Calculated properties

According to DFT (PBEsol), substitutional Ti on Al sites at the (112)[1$\bar{1}$0] symmetric tilt grain boundary of θ-phase CuAl$_{2}$ (areal solute density 1/0.83 nm⁻²) (remark: not checked against measurements) has a segregation energy at the most stable site, relative to a substitutional site in bulk CuAl$_{2}$ (negative = favorable segregation) of -0.46 eV.